rev-vdW-DF2 run on (001) face of bare monoclinic ZrO2, ordered monolayer of the alcohol C12H26O (R-OH → RO* + H*, R = dodecyl, H* on a surface anion), Γ = 3.73 molecules nm⁻², 1/cell (remark: this kind of calculation missed its lab check; such changes were mostly too negative; the surface may rebuild to a lower form) finished: change in work function on coating (the step in the vacuum level, with no band bending) = -1.18 eV
BEEF-vdW on rev-vdW-DF2 geometries run on bare rutile TiO2(110), ordered monolayer of the carboxylic acid C7H5F9O2 (R-COOH → RCOO* + H*, R = 1H,1H,2H,2H-perfluorohexyl, H* on a surface anion), 2.61 molecules per nm², 1 per cell (remark: this kind of calculation missed its lab check; sensitive to the slab's thickness; such changes were mostly too negative) finished: change in work function on coating (the step in the vacuum level, with no band bending) = -0.16 eV
rev-vdW-DF2 run on bare Ta(110) surface, ordered monolayer of the alkyne C14H26 (R-C≡CH → RCC* + ½ H2, R = dodecyl), Γ = 5.21 molecules nm⁻², 2/cell (remark: this kind of calculation missed its lab check; such changes were mostly too negative) finished: change in work function on coating = -0.94 eV
rev-vdW-DF2 run on bare Pt(111) surface, ordered monolayer of the thiol C12H23F3S (R-SH → RS* + ½ H2, R = 12,12,12-trifluorododecyl), Γ = 5 molecules nm⁻², 1/cell (remark: this kind of calculation missed its lab check; such changes were mostly too negative) finished: change in work function on coating = -0.59 eV
rev-vdW-DF2 run on bare rutile SnO2(110), ordered monolayer of the phosphonic acid C11H25O4P (R-PO(OH)2 → RPO3H* + H*, R = 11-hydroxyundecyl, H* on a surface anion), 2.33 molecules per nm², 1 per cell (remark: this kind of calculation missed its lab check; sensitive to the slab's thickness; such changes were mostly too negative; protons moved, so the layer isn't quite the equation's product) finished: change in work function on coating (the step in the vacuum level, with no band bending) = -1.24 eV
r²SCAN+rVV10 on rev-vdW-DF2 geometries run on bare Rh(111) surface, ordered monolayer of the thiol C11H22S (R-SH → RS* + ½ H2, R = undec-10-enyl), Γ = 5.36 molecules nm⁻², 1/cell (remark: this kind of calculation missed its lab check; such changes were mostly too negative) finished: change in work function on coating = -1.54 eV
BEEF-vdW on rev-vdW-DF2 geometries run on bare W(110), ordered monolayer of the carboxylic acid C13H23F3O2 (R-COOH → RCOO* + ½ H2, R = 12,12,12-trifluorododecyl), 4.04 molecules per nm², 2 per cell (remark: this kind of calculation missed its lab check; such changes were mostly too negative; a carboxylate has bent over, and binds through its carbon too) finished: change in work function on coating = -0.40 eV
r²SCAN+rVV10 on rev-vdW-DF2 geometries run on bare Ni(111) surface, ordered monolayer of the amine C18H39N (R-NH2 → RNH2*, R = octadecyl), Γ = 5.5 molecules nm⁻², 2/cell (remark: this kind of calculation missed its lab check; such changes were mostly too negative) finished: change in work function on coating = -3.29 eV
rev-vdW-DF2 run on bare (10-10) surface of GaN, ordered monolayer of the phosphonic acid C7H9O3P (R-PO(OH)2 → RPO3H* + H*, R = benzyl, H* on a surface anion), Γ = 4.06 molecules nm⁻², 2/cell (remark: this kind of calculation missed its lab check; such changes were mostly too negative; protons moved, so the layer isn't quite the equation's product) finished: change in work function on coating (the step in the vacuum level, with no band bending) = 0.60 eV
BEEF-vdW on rev-vdW-DF2 geometries run on bare (100) surface of TiC, ordered monolayer of the thiol C6H6S (R-SH → RS* + ½ H2, R = phenyl), Γ = 4.29 molecules nm⁻², 2/cell (remark: this kind of calculation missed its lab check; such changes were mostly too negative) finished: change in work function on coating = -0.64 eV
BEEF-vdW on rev-vdW-DF2 geometries run on bare wurtzite ZnO(10-10), ordered monolayer of the carboxylic acid C11H5F17O2 (R-COOH → RCOO* + H*, R = 1H,1H,2H,2H-perfluorodecyl, H* on a surface anion), Γ = 2.39 molecules nm⁻², 2/cell (remark: this kind of calculation missed its lab check; such changes were mostly too negative) finished: change in work function on coating (the step in the vacuum level, with no band bending) = 0.19 eV
rev-vdW-DF2 run on bare Al(111) surface, ordered monolayer of the phosphonic acid C11H25O3P (R-PO(OH)2 → RPO3H* + ½ H2, R = undecyl), Γ = 4.15 molecules nm⁻², 2/cell (remark: this kind of calculation missed its lab check; such changes were mostly too negative; a thicker slab binds a little more weakly) finished: change in work function on coating = -1.73 eV
optB88-vdW on rev-vdW-DF2 geometries run on bare α-Al2O3(0001), ordered monolayer of the phosphonic acid C11H26NO3P (R-PO(OH)2 → RPO3H* + H*, R = 11-aminoundecyl, H* on a surface anion), 5.11 molecules per nm², 1 per cell (remark: this kind of calculation missed its lab check; such changes were mostly too negative; protons moved, so the layer isn't quite the equation's product; includes a rearrangement of the surface) finished: change in work function on coating (the step in the vacuum level, with no band bending) = -0.32 eV
BEEF-vdW on rev-vdW-DF2 geometries run on bare (110) surface of RuO2, ordered monolayer of the carboxylic acid C13H26O2 (R-COOH → RCOO* + H*, R = dodecyl, H* on a surface anion), Γ = 2.55 molecules nm⁻², 1/cell (remark: this kind of calculation missed its lab check; r2SCAN+rVV10's magnetism here may be an artefact; such changes were mostly too negative; without spin, though the layer may be magnetic) finished: change in work function on coating = -0.84 eV
optB88-vdW on rev-vdW-DF2 geometries run on bare Au(111) surface, ordered monolayer of the phosphonic acid C11H23O3P (R-PO(OH)2 → RPO3H* + ½ H2, R = undec-10-enyl), Γ = 3.92 molecules nm⁻², 2/cell (remark: this kind of calculation missed its lab check; such changes were mostly too negative; noisy by about 0.05 eV; without the herringbone reconstruction) finished: change in work function on coating = -0.59 eV
optB88-vdW on rev-vdW-DF2 geometries run on OH-terminated 4H-SiC(0001), one OH per outermost Si atom, ordered monolayer of the aminosilane C12H29NSi (O-H* + R-SiMe2(NMe2) → O-SiMe2R* + HNMe2, R = octyl), Γ = 3.05 molecules nm⁻², 1/cell (remark: this kind of calculation missed its lab check; on the hexagonally stacked one of this polytype's two terraces; such changes were mostly too negative; the uncoated slab has two close forms, which differ in work function) finished: change in work function on coating (the step in the vacuum level, with no band bending) = -0.07 eV